First-principles data

## OH-terminated amorphous SiO2 (4.1 OH nm⁻²), RuO4 adsorbed on a full inhibitor layer of trimethoxy(phenyl)silane (bound by SiPh(OMe)3 + H* → SiC8H11O2* + CH4O; 2.1 per nm²), 1.45 nm² supercell
transition-state theory on optB88-vdW//r²SCAN+rVV10 results
remark: not checked against measurements; one patch of a glass that a learned potential made; the slab has a lower form; with estimated vibrations
Arrhenius desorption activation energy of the intact molecule at 250 °C: 0.48 eV
log10 k_des (k_des in s⁻¹) for desorption of the intact molecule at 150 °C: 9.7
log10 k_des (k_des in s⁻¹) for desorption of the intact molecule at 250 °C: 10.8
log10 k_des (k_des in s⁻¹) for desorption of the intact molecule at 350 °C: 11.5

## bare alpha-Al2O3 (0001), C atom (bonded to 3 H and C; C-C 1.49 Å) of intact adsorbed acetone, areal coverage of 0.73 per square nanometer
r²SCAN on r²SCAN+rVV10 geometries results
remark: less sure, as electrons probably drifted into a level that the hole pulls down
Bader charge on C in the core-hole state, including the charge of the hole: -1.12 e
gain in QTAIM electron population of the adsorbate due to the core hole (exaggerates the charge transfer): 0.18